Computed values

Calculations on monoclinic K2Cu2ThSe4 (C2/m, no. 12) with r2SCAN+rVV10 yield a quadrupole coupling size (Cu) of 7.92 MHz, a highest NQR line (Cu) of 4.09 MHz, a field gradient Vzz (Th) of 9.12 ×10²¹ V/m², a field gradient's asymmetry (Th) of 0.31, a quadrupole coupling size (Th) of 685 MHz and a highest NQR line (Th) of 202 MHz.
Calculations on tetragonal SrCaSnCl6 (P4_2nm, no. 102) with r2SCAN+rVV10 yield a quadrupole coupling size (Ca) of 0.861 MHz, a highest NQR line (Ca) of 0.173 MHz, a field gradient Vzz (Sn) of 1.96 ×10²¹ V/m² and a field gradient's asymmetry (Sn) of 0.63.
Calculations on Au3Ge2Sb2 (C2/m) with r2SCAN meta-GGA yield a quadrupole coupling size (Sb) of 118 MHz and a highest NQR line (Sb) of 35.1 MHz.
With r2SCAN+U, we obtain for colquiriite-type LiCaCrF6 a quadrupole coupling size (Ca) of 1.05 MHz, a highest NQR line (Ca) of 0.225 MHz, a field gradient Vzz (Cr) of 0.34 ×10²¹ V/m², a field gradient's asymmetry (Cr) of 0.00, a quadrupole coupling size (Cr) of 1.24 MHz and a highest NQR line (Cr) of 0.622 MHz.
Calculations on tetragonal Ca2Pd7ZnP3 (I-4m2, no. 119) with r2SCAN meta-GGA yield a quadrupole coupling size (Zn) of 0.760 MHz and a highest NQR line (Zn) of 0.228 MHz.
With r2SCAN+rVV10, we obtain for rhombohedral SbI3 (R-3) a quadrupole coupling size (I) of 723 MHz and a highest NQR line (I) of 215 MHz.
Calculations on HfNbMoZn (P4mm) with r2SCAN meta-GGA yield a quadrupole coupling size (Nb) of 30.6 MHz, a highest NQR line (Nb) of 5.10 MHz, a field gradient Vzz (Mo) of 4.81 ×10²¹ V/m², a field gradient's asymmetry (Mo) of 0.00, a quadrupole coupling size (Mo) of 2.56 MHz and a highest NQR line (Mo) of 0.768 MHz.
Calculations on tetragonal MnPd6Al (P4/mmm, no. 123) with r2SCAN meta-GGA yield a quadrupole coupling size (Al) of 0.900 MHz and a highest NQR line (Al) of 0.270 MHz.
Calculations on monoclinic Sc4Bi2SbAs (P2/m, no. 10) with r2SCAN+rVV10 yield a quadrupole coupling size (As) of 3.93 MHz and a highest NQR line (As) of 2.14 MHz.
Calculations on orthorhombic BeIBr (Ima2, no. 46) with r2SCAN+rVV10 yield a quadrupole coupling size (I) of 562 MHz, a highest NQR line (I) of 166 MHz, a field gradient Vzz (Br) of -23.3 ×10²¹ V/m², a field gradient's asymmetry (Br) of 0.03, a quadrupole coupling size (Br) of 174 MHz and a highest NQR line (Br) of 86.9 MHz.
Calculations on CsZnP3O9 (R3) with r2SCAN meta-GGA yield a quadrupole coupling size (Zn) of 3.69 MHz, a highest NQR line (Zn) of 1.11 MHz, a field gradient Vzz (P) of -8.44 ×10²¹ V/m² and a field gradient's asymmetry (P) of 0.36.
Calculations on Sr2Ni4SbAs3 (P-4m2) with r2SCAN meta-GGA yield a quadrupole coupling size (Sb) of 313 MHz and a highest NQR line (Sb) of 93.9 MHz.
Calculations on tetragonal TiTa2Ru3 (P4/mmm, no. 123) with r2SCAN meta-GGA yield a quadrupole coupling size (Ta) of 167 MHz and a highest NQR line (Ta) of 35.7 MHz.
With r2SCAN meta-GGA, we obtain for tetragonal Mn3CoAs2 (P-4m2, no. 115) a quadrupole coupling size (As) of 25.0 MHz and a highest NQR line (As) of 12.7 MHz.
Calculations on TlBa2LaCu2O7 (Pmm2) with r2SCAN+U yield a quadrupole coupling size (Cu) of 48.0 MHz and a highest NQR line (Cu) of 24.0 MHz.
With r2SCAN meta-GGA, we obtain for hexagonal NbCoGa (P6_3/mmc, no. 194) a quadrupole coupling size (Co) of 64.0 MHz, a highest NQR line (Co) of 13.7 MHz, a field gradient Vzz (Ga) of 7.16 ×10²¹ V/m², a field gradient's asymmetry (Ga) of 0.04, a quadrupole coupling size (Ga) of 29.6 MHz and a highest NQR line (Ga) of 14.8 MHz.
Calculations on hexagonal MgPtIn (P-62m, no. 189) with r2SCAN meta-GGA yield a quadrupole coupling size (In) of 137 MHz and a highest NQR line (In) of 21.2 MHz.
With r2SCAN+U+rVV10, we obtain for HfTiCl6 (P-31c) a quadrupole coupling size (Ti) of 26.5 MHz, a highest NQR line (Ti) of 5.67 MHz, a field gradient Vzz (Cl) of -6.51 ×10²¹ V/m², a field gradient's asymmetry (Cl) of 0.47, a quadrupole coupling size (Cl) of 12.9 MHz and a highest NQR line (Cl) of 6.66 MHz.
Calculations on orthorhombic CsNaTiO3 (Cmcm, no. 63) with r2SCAN meta-GGA yield a quadrupole coupling size (Na) of 2.63 MHz, a highest NQR line (Na) of 1.40 MHz, a field gradient Vzz (Ti) of -2.22 ×10²¹ V/m², a field gradient's asymmetry (Ti) of 0.96, a quadrupole coupling size (Ti) of 13.2 MHz and a highest NQR line (Ti) of 2.56 MHz.
With r2SCAN+rVV10, we obtain for rhombohedral CoGeTe3 (R-3, no. 148) a quadrupole coupling size (Ge) of 33.8 MHz, a highest NQR line (Ge) of 5.63 MHz, a field gradient Vzz (Te) of 37.7 ×10²¹ V/m² and a field gradient's asymmetry (Te) of 0.47.
With r2SCAN meta-GGA, we obtain for orthorhombic Sc2NiPt2Cu (Ibam, no. 72) a quadrupole coupling size (Ni) of 2.97 MHz, a highest NQR line (Ni) of 1.57 MHz, a field gradient Vzz (Cu) of -0.53 ×10²¹ V/m², a field gradient's asymmetry (Cu) of 0.88, a quadrupole coupling size (Cu) of 2.81 MHz and a highest NQR line (Cu) of 1.58 MHz.
With r2SCAN meta-GGA, we obtain for tetragonal HfNbRh6 (P4/mmm, no. 123) a quadrupole coupling size (Nb) of 2.76 MHz and a highest NQR line (Nb) of 0.459 MHz.
Calculations on CsRbFe2Cl8 (C2/m) with r2SCAN+U+rVV10 yield a quadrupole coupling size (Rb) of 13.9 MHz, a highest NQR line (Rb) of 7.30 MHz, a field gradient Vzz (Fe) of -1.45 ×10²¹ V/m² and a field gradient's asymmetry (Fe) of 0.25.
Calculations on lucabindiite (KAs4O6Cl) with r2SCAN+rVV10 yield a quadrupole coupling size (As) of 192 MHz, a highest NQR line (As) of 96.1 MHz, a field gradient Vzz (O) of 9.83 ×10²¹ V/m², a field gradient's asymmetry (O) of 0.88, a quadrupole coupling size (O) of 6.09 MHz and a highest NQR line (O) of 1.64 MHz.
Calculations on Y2ZrAl (Imm2) with r2SCAN meta-GGA yield a quadrupole coupling size (Al) of 1.62 MHz and a highest NQR line (Al) of 0.470 MHz.
With r2SCAN meta-GGA, we obtain for CeSbN (P4/nmm) a quadrupole coupling size (N) of 0.315 MHz and a highest NQR line (N) of 0.236 MHz.
Calculations on monoclinic CaCuP2O7 (P2_1/c, no. 14) with r2SCAN meta-GGA yield a quadrupole coupling size (Cu) of 92.2 MHz and a highest NQR line (Cu) of 46.1 MHz.
Calculations on rhombohedral Sc4Ru2PtIn (R-3m, no. 166) with r2SCAN meta-GGA yield a quadrupole coupling size (In) of 27.7 MHz and a highest NQR line (In) of 4.62 MHz.
With r2SCAN meta-GGA, we obtain for monoclinic VMn4Ga (C2/m, no. 12) a quadrupole coupling size (Ga) of 15.9 MHz and a highest NQR line (Ga) of 8.08 MHz.
Calculations on monoclinic Na2ZnHf2Se6 (C2/m, no. 12) with r2SCAN+rVV10 yield a quadrupole coupling size (Zn) of 7.66 MHz, a highest NQR line (Zn) of 2.29 MHz, a field gradient Vzz (Hf) of -2.55 ×10²¹ V/m², a field gradient's asymmetry (Hf) of 0.33, a quadrupole coupling size (Hf) of 208 MHz and a highest NQR line (Hf) of 44.0 MHz.
With r2SCAN+rVV10, we obtain for CuP4Se3Cl (P21/c) a quadrupole coupling size (Cl) of 19.4 MHz and a highest NQR line (Cl) of 10.7 MHz.
With r2SCAN meta-GGA, we obtain for monoclinic Ag3(AsF6)Br2 (C2/m, no. 12) a quadrupole coupling size (Br) of 116 MHz and a highest NQR line (Br) of 59.0 MHz.